Calculations on Cl2 I4 Na1 U1 in C2 with r²SCAN+U shifted to the HSE06 gap yield a calculated optical absorption onset relative to E<sub>g</sub> of 0.05 eV, a direct-transition absorption onset at α = 10 × 10⁴ cm⁻¹ of 2.14 eV, an optical absorption coefficient for vertical transitions at a wavelength of 589 nm of 8.4 per μm and a η<sub>max</sub> of an ideal 0.5 μm thick solar cell (direct transitions only) of 22.9 %. With r²SCAN shifted to the HSE06 gap, we obtain for Cu1 O1 S1 Y1 in P4/nmm a calculated optical absorption onset relative to E<sub>g</sub> of 0.05 eV, a direct-transition absorption onset at α = 10 × 10⁴ cm⁻¹ of 3.80 eV, an optical absorption coefficient for vertical transitions at a wavelength of 589 nm of 0.00 per μm and a η<sub>max</sub> of an ideal 0.5 μm thick solar cell (direct transitions only) of 7.2 %. With r²SCAN+rVV10 shifted to the HSE06 gap, we obtain for H1 O2 Tl3 in C2/m a calculated optical absorption onset relative to E<sub>g</sub> of 0.28 eV, a direct-transition absorption onset at α = 10 × 10⁴ cm⁻¹ of 2.12 eV, an optical absorption coefficient for vertical transitions at a wavelength of 589 nm of 9.9 per μm and a η<sub>max</sub> of an ideal 0.5 μm thick solar cell (direct transitions only) of 24.4 %. Calculations on Dy2 Rb3 Te6 Tm1 in C2/m with r²SCAN+rVV10 shifted to the HSE06 gap (remark: 4f levels left out) yield a calculated optical absorption onset relative to E<sub>g</sub> of 0.99 eV, a direct-transition absorption onset at α = 10 × 10⁴ cm⁻¹ of 3.00 eV, an optical absorption coefficient for vertical transitions at a wavelength of 589 nm of 0.00 per μm and a η<sub>max</sub> of an ideal 0.5 μm thick solar cell (direct transitions only) of 3.3 %.